Crystal  Space group  Method  Result
Ba2STe  R-3m, #166  r2SCAN+rVV10  electron occupation of the 3p subshell per sulfur atom 5.5; band center ε_3p − E_VBM of occupied S states -1.50 eV
In3NbTi4  I4/mmm, #139  r²SCAN  electron occupation of the 5p subshell per indium atom 2.5; centroid of the occupied In 5p PDOS (EF = 0) -2.76 eV
Y4SbTe2S  P2/m  r2SCAN+rVV10  electron occupation of the 4d subshell per yttrium atom 2.2; centroid of the occupied Y 4d PDOS (EF = 0) -3.35 eV; electron occupation of the 5s subshell per antimony atom 1.4; centroid of the occupied Sb 5s PDOS (EF = 0) -10.11 eV; electron occupation of the 5p subshell per antimony atom 3.8; centroid of the occupied Sb 5p PDOS (EF = 0) -3.14 eV
PuScSn6  P4/mmm, #123  r²SCAN  electron occupation of the 6d subshell per plutonium atom 2.6; centroid of the occupied Pu 6d PDOS (EF = 0) -3.85 eV; electron occupation of the 5f subshell per plutonium atom 5.7; centroid of the occupied Pu 5f PDOS (EF = 0) -0.84 eV; electron occupation of the 3d subshell per scandium atom 1.9; centroid of the occupied Sc 3d PDOS (EF = 0) -2.08 eV